compound, space group, system, functional, theoretical band gap E_g [eV]
MgIn₂(101̄0) surface, #189, 4.8-Å-thick slab, r²SCAN, 0.0